DFT results

Ga-P bond breaking by HCl(aq) in GaP modeled as a GaCl$_{2}$(H$_{2}$O)-PH$_{2}$ cluster (3 further explicit waters, etchant at 1 mol/L, its parts already together, a path on which the metal first binds the new group) was studied in r²SCAN-D4/SMD//B3LYP-D4 (remark: this method missed its lab check; in ωB97M-V/SMD it lies below a neighboring minimum, so is no barrier from that side; includes the metal's uptake of water; the metal may hold too few waters), where its ΔG‡ for Ga-P bond cleavage via TS3 measured from the separated reactants at 25 °C equals -13.1 kJ/mol.
An O atom (bonded to 2 Ga and 1 Zn; 2.68 Å from the defect) at interstitial H (charge -1; as H on metal; nearest metals Ga at 1.7 Å, Zn at 1.8 Å, Ga at 3.1 Å, In at 3.4 Å and In at 3.5 Å) in a-InGaZnO$_{4}$ at a low density of 4.75 g/cm³ was studied in LAK on r²SCAN geometries (remark: such values missed their lab check; a learned potential made the glass; usually not the lowest form at this charge), where its C_Q(¹⁷O) equals 2.53 MHz.
CH$_{3}$NH$_{2}$* dissociation to CH$_{3}$* and NH$_{2}$* on the mixed Ni/Si termination of NiSi(010) (b < a < c setting) was studied in harmonic transition-state theory on RPBE//rev-vdW-DF2, where its log10 of the forward rate constant in s⁻¹ at 200 °C equals -6.3, its log10 of the forward rate constant in s⁻¹ at 300 °C equals -2.8, its log10 of the forward rate constant in s⁻¹ at 400 °C equals -0.3, its 300 °C reverse rate constant per site at unit coverages, log10(k/s⁻¹) equals -9.9 and its log10 of the probability of reaction per surface impingement from the gas at 300 °C equals -13.8.
An O atom (bonded to 3 In and 1 Ga; 3.89 Å from the defect) at an O vacancy holding one H (charge -1; as H on metal; the missing O was bonded to 3 In and 1 Ga; nearest metals Ga at 2.3 Å, In at 2.3 Å, In at 2.4 Å, In at 2.5 Å and Zn at 3.1 Å) in amorphous In-Ga-Zn oxide (In:Ga:Zn = 1:2:1) was studied in DFT (r2SCAN) (remark: such values missed their lab check; a learned potential made the glass; it may ionize in a larger cell; metals trap two of the electrons, and in HSE06 such forms are almost never as stable as charge +1; includes a lasting rearrangement of the glass), where its C_Q(¹⁷O) equals 2.98 MHz and its η$_{Q}$ equals 0.10.
Within RPA+rSE@PBEsol//r²SCAN+rVV10, SiCl$_{4}$/h-BN (freestanding monolayer) (coverage 0.74 per nm², intact) (remark: not checked against measurements) is found to have an adsorbate binding energy E$_{b}$ (more negative = stronger binding) of -0.34 eV.
Within TASK, an O vacancy near the interface of HfO2/SiO2 on Si(110) (2.5 Å into the amorphous SiO2 from interface 1, the upper (110) face of Si against SiO2, at a site bonded to 2 Si) (remark: one site in one model; a metastable level in HSE06; not converged with the cell's size; the same calculation in HSE06 missed its lab check) is found to have a thermodynamic transition level ε(+2/+1) relative to the Si valence band maximum of 0.84 eV.
Zn at the Σ13 (431)[-111] symmetric tilt grain boundary in bcc Mo (one solute atom per 1.01 nm²) was studied in DFT (r2SCAN) (remark: this method missed its lab check), where its E$_{seg}$,min (from a bulk Mo substitutional site, negative if bound) equals -0.43 eV.
Within DFT (r2SCAN), an In atom (bonded to 6 O; 3.17 Å from the defect) at an O vacancy holding two H (charge 0; as two H on metals; the missing O was bonded to 2 In and 1 Zn; nearest metals In at 2.1 Å, In at 2.1 Å, Zn at 2.2 Å, In at 3.2 Å and Zn at 3.2 Å) in In-Ga-Zn oxide (amorphous, 5:1:3 metal atomic ratio) (remark: not checked against measurements; a learned potential made the glass; with the core hole its sign may differ) is found to have an In 1s XPS binding energy shift (initial-state approximation) referenced to the mean of all In sites in the defect-free film of -0.07 eV and an initial-state In 1s core-level binding energy shift relative to the same atom in the defect-free structure of 0.00 eV.